DFT results

Crystal  Space group  Theory  Result
C<sub>2</sub>H<sub>6</sub>OS  No. 14  r2SCAN+rVV10  mean Bader charge (C) -0.23 e; mean Bader charge (H) 0.09 e; mean Bader charge (O) -1.35 e; mean Bader charge (S) 1.28 e
Cs3PaSn2Te6  C2/m  r2SCAN+rVV10  mean Bader charge (Cs) 0.75 e; mean Bader charge (Pa) 1.90 e; mean Bader charge (Sn) 0.77 e; mean Bader charge (Te) -0.95 e
silver vanadium telluride AgV<sub>4</sub>Te<sub>8</sub>  No. 216  r2SCAN+rVV10  mean Bader charge (Ag) 0.06 e; mean Bader charge (V) 1.14 e; mean Bader charge (Te) -0.58 e
TaO<sub>2</sub>At  No. 63  r2SCAN+rVV10  mean Bader charge (Ta) 2.82 e; mean Bader charge (O) -1.22 e; mean Bader charge (At) -0.37 e
indium antimonide In<sub>7</sub>Sb  No. 225  r2SCAN meta-GGA  mean Bader charge (In) 0.07 e; mean Bader charge (Sb) -0.52 e
SrCa<sub>6</sub>Ni<sub>2</sub> intermetallic  No. 71  r2SCAN meta-GGA  mean Bader charge (Sr) -0.02 e; mean Bader charge (Ca) 0.87 e; mean Bader charge (Ni) -2.59 e
C<sub>16</sub>H<sub>14</sub>BrCuN<sub>2</sub>O  No. 2  r2SCAN+rVV10  mean Bader charge (N) -1.32 e; mean Bader charge (H) 0.06 e; mean Bader charge (Cu) 0.66 e; mean Bader charge (C) 0.18 e; mean Bader charge (O) -1.21 e; mean Bader charge (Br) -0.57 e
Ba<sub>2</sub>Au<sub>3</sub>Sn<sub>4</sub>Bi intermetallic  No. 115  r2SCAN meta-GGA  mean Bader charge (Ba) 1.31 e; mean Bader charge (Au) -1.03 e; mean Bader charge (Sn) 0.18 e; mean Bader charge (Bi) -0.24 e
BaInGa<sub>2</sub> intermetallic  No. 62  r2SCAN meta-GGA  mean Bader charge (Ba) 1.22 e; mean Bader charge (In) -0.14 e; mean Bader charge (Ga) -0.54 e
gallium vanadate  No. 30  r2SCAN meta-GGA  mean Bader charge (Ga) 2.05 e; mean Bader charge (V) 2.36 e; mean Bader charge (O) -1.10 e
Ti<sub>2</sub>FeRh intermetallic  No. 123  r2SCAN meta-GGA  mean Bader charge (Ti) 1.33 e; mean Bader charge (Fe) -1.19 e; mean Bader charge (Rh) -1.47 e
MgIr<sub>2</sub>Cu intermetallic  No. 12  r2SCAN meta-GGA  mean Bader charge (Mg) 1.60 e; mean Bader charge (Ir) -0.82 e; mean Bader charge (Cu) 0.03 e
Sc<sub>4</sub>SiSe<sub>3</sub>  No. 139  r2SCAN meta-GGA  mean Bader charge (Sc) 1.60 e; mean Bader charge (Si) -1.97 e; mean Bader charge (Se) -1.48 e
indium aluminum antimonide In<sub>3</sub>AlSb<sub>4</sub>  No. 121  r2SCAN+rVV10  mean Bader charge (In) 0.53 e; mean Bader charge (Al) 1.79 e; mean Bader charge (Sb) -0.84 e
ErAu3  Pmmn  r2SCAN meta-GGA  mean Bader charge (Er) 1.78 e; mean Bader charge (Au) -0.59 e
strontium palladium copper silicide Sr<sub>2</sub>Pd<sub>6</sub>CuSi  No. 12  r2SCAN meta-GGA  mean Bader charge (Sr) 1.42 e; mean Bader charge (Pd) -0.62 e; mean Bader charge (Cu) -0.08 e; mean Bader charge (Si) 0.93 e
Sc<sub>6</sub>Ge<sub>2</sub>SbS<sub>3</sub>  No. 12  r2SCAN meta-GGA  mean Bader charge (Sc) 1.63 e; mean Bader charge (Ge) -1.85 e; mean Bader charge (Sb) -1.54 e; mean Bader charge (S) -1.51 e
cesium lithium arsenide CsLi<sub>2</sub>As  No. 59  r2SCAN+rVV10  mean Bader charge (Cs) 0.66 e; mean Bader charge (Li) 0.85 e; mean Bader charge (As) -2.37 e
sodium barium chromium fluoride NaBaCr<sub>2</sub>F<sub>9</sub>  No. 14  r2SCAN+U  mean Bader charge (Na) 0.92 e; mean Bader charge (Ba) 1.77 e; mean Bader charge (Cr) 2.05 e; mean Bader charge (F) -0.76 e
Mg3Ga2Cr12Se24  I-4m2  r2SCAN meta-GGA  mean Bader charge (Mg) 1.65 e; mean Bader charge (Ga) 1.09 e; mean Bader charge (Cr) 1.28 e; mean Bader charge (Se) -0.94 e
VAgAl<sub>2</sub> intermetallic  No. 123  r2SCAN meta-GGA  mean Bader charge (V) 0.30 e; mean Bader charge (Ag) -0.68 e; mean Bader charge (Al) 0.19 e
YFe<sub>4</sub>Ga intermetallic  No. 216  r2SCAN meta-GGA  mean Bader charge (Y) 1.52 e; mean Bader charge (Fe) -0.31 e; mean Bader charge (Ga) -0.29 e
Sr<sub>3</sub>Zn<sub>3</sub>In intermetallic  No. 63  r2SCAN meta-GGA  mean Bader charge (Sr) 1.26 e; mean Bader charge (Zn) -0.89 e; mean Bader charge (In) -1.10 e
tantalum molybdenum beryllium boride TaMo<sub>3</sub>BeB<sub>3</sub>  No. 38  r2SCAN meta-GGA  mean Bader charge (Ta) 1.36 e; mean Bader charge (Mo) 0.35 e; mean Bader charge (Be) 1.22 e; mean Bader charge (B) -1.21 e